According to DFT (r2SCAN), Mo3GeSi5 in #115 has a K0 of 211 GPa.
According to DFT (r2SCAN), LuSc2Co4Pd2In3 in Immm has an atomic volume of 17 Å³/atom.
According to r2SCAN+rVV10, Au5Ge2As3 in #2 (no spin) has a mass density of 10.93 g/cm3, an atomization energy per atom of 3.68 eV/atom and a D(EF) of 0.167 per eV per atom.
According to DFT (r2SCAN), the lithium molybdenum telluride Li2MoTe3 in #7 has an atomic volume of 26 Å³/atom.
At the r2SCAN+rVV10 level, CuHfTaTe5 in P21/c shows a ΔHf of -0.5 eV/atom.
According to DFT (r2SCAN), RbSbO3 in #148 has a shear modulus of 35 GPa and a modulus of elasticity of 91 GPa.
At the DFT (r2SCAN) level, LiPaUO6 in Pbcn shows an atomic volume of 12 Å³/atom.
At the r2SCAN+rVV10 level, CoAl2Se4 in I-42m shows a ΔHf of -0.8 eV/atom.
According to r2SCAN+rVV10, SbAsSe4 in #5 has an atomic volume of 27 Å³/atom.
At the DFT (r2SCAN) level, the titanium cobalt zinc carbide Ti5Co2ZnC5 in #123 shows a mass density of 5.78 g/cm3, an atomization energy per atom of 6.27 eV/atom and a D(EF) of 0.332 per eV per atom.
According to r2SCAN+rVV10, the manganese vanadium sulfide Mn2VS4 in #139 has an atomic volume of 17 Å³/atom.
At the r2SCAN+rVV10 level, Rh2OS2 in #60 shows a mass density of 7.00 g/cm3, a formation energy ΔEcp relative to the most competing phases of 24 meV atom⁻¹ and an atomization energy per atom of 4.87 eV/atom.
According to r2SCAN+rVV10, the mercury rhenium oxide HgReO3 in #99 has a ΔHf of -1.4 eV/atom.
According to hybrid DFT (HSE06), BeB10C4 in #5 has a calculated band-gap energy of 2.2 eV.
According to r2SCAN+rVV10, a (201) slab of silver bismuth sulfide AgBiS in #62 (remark: perhaps lowered by a distortion) has a surface formation energy of 0.4 J m-2.
At the PBEsol+DMFT at 600 K with a fixed double counting, paramagnetic level, Mn2Ga3 intermetallic in #83 shows a DMFT-calculated electronic gap of the paramagnet of 0.0 eV, a largest instantaneous local magnetic moment along one axis from DMFT of 3.16 μB and a largest screened local moment along one axis from paramagnetic DMFT of 2.83 μB.
According to r2SCAN+U, the iron molybdenum oxide Fe3MoO6 in #2 has a calculated min. direct gap of 1.21 eV.
According to DFT (r2SCAN), ordered Sc0.25Ga0.75N in #31 has a magnetic moment per atom of 0.0 μ_B/atom.
According to DFT (r2SCAN), YCoIn2 intermetallic in #51 has a mass density of 7.29 g/cm3, a formation energy ΔEcp relative to the most competing phases of 82 meV atom⁻¹, an atomization energy per atom of 3.77 eV/atom and a D(EF) of 0.54 per eV per atom.
According to r2SCAN+U, copper monoxide in #127 has an altermagnetic (AM) stabilisation energy ΔE = min(E_non-AM) − min(EAM) of -2.7 meV per magnetic atom.
At the DFT (r2SCAN) level, the molybdenum chromium silicide Mo2CrSi2 in #127 shows a magnetic moment per atom of 0.0 μ_B/atom.
According to hybrid DFT (HSE06), the gadolinium nickel oxide GdNiO2 in #12 has an atomic volume of 16 Å³/atom.
According to DFT (r2SCAN), Ni2Pt3 in P-3m1 has a calculated band-gap energy of 0.0 eV.
According to r2SCAN+rVV10, a (312) slab of PdHg2Sn intermetallic in #64 has a surface formation energy of 0.6 J m-2.
According to r2SCAN+rVV10, BaYAgTe3 in Cmcm has a magnetic moment per atom of 0.0 μ_B/atom.
At the DFT (r2SCAN) level, the lanthanum copper oxide La3CuO5 in #11 (no spin) shows a mass density of 5.91 g/cm3 and an atomization energy per atom of 6.46 eV/atom.
At the DFT (r2SCAN) level, Gd2MoO5 in P63/mmc shows a ΔHf of -2.9 eV/atom.
According to DFT (r2SCAN), BeHgGe2As4 in #121 has a shear modulus of 42 GPa and a modulus of elasticity of 104 GPa.
According to DFT (r2SCAN), the gallium molybdenum nitride GaMo3N5 in #8 has a ΔHf of -0.3 eV/atom.
According to DFT (r2SCAN), the calcium iron ruthenium silicide Ca3Fe4Ru2Si6 in #12 has an atomic volume of 16 Å³/atom.
At the r2SCAN+U level, the manganese chromium oxide Mn6CrO7 in #131 shows a magnetic moment per atom of 0.0 μ_B/atom.
At the r2SCAN+rVV10 level, In2GeTe4 in P21 shows a mass density of 5.91 g/cm3, a formation energy ΔEcp relative to the most competing phases of 31 meV atom⁻¹, an atomization energy per atom of 3.06 eV/atom and a D(EF) of 0.07 per eV per atom.